Calculated properties

| Formula | Symmetry | Method | Imaginary part of the interband dielectric function at 3 eV | Imaginary part of the interband dielectric function at 5 eV |
|---|---|---|---|---|
| orthorhombic BaSrPtAg | Amm2, orthorhombic | r²SCAN | 8.7 | 3.7 |